First-principles data

When ordered MoAs0.25P0.75 (space group Pm, #6) is calculated with r2SCAN, the density of states within about 0.4 eV of the Fermi level is 0.557 states/eV per atom, the shear modulus (Hill average) is 111.3 GPa, the Young's modulus (Hill average) is 280.3 GPa, the energy of mixing from MoAs and MoP in the Pnma structure is 8.883 meV/atom, the Poisson's ratio (Hill average) is 0.259 and the longitudinal speed of sound in a polycrystal is 6.692 km/s.
We ran PBEsol on a Cd atom occupying a Ta lattice site (CdTa) in Ta2N (ditantalum nitride) (space group P-31m, #162) (substituted fraction x = 1/18) and found that its density of states within about 0.4 eV of the Fermi level is 0.346 states/eV per atom.
When a Sn atom occupying an Al lattice site (SnAl) (6-fold site) in Al7Cu2Sc3 (space group C2/m, #12) (substituted fraction x = 1/21) is calculated with PBEsol, the density of states within about 0.4 eV of the Fermi level is 0.401 states/eV per atom.
When a C atom occupying a N lattice site (CN) (site 2 of 4) in Mo3WTa2N4 (space group P4mm, #99) (substituted fraction x = 1/16) is calculated with HSE06, the density of states within about 0.4 eV of the Fermi level is 0.221 states/eV per atom.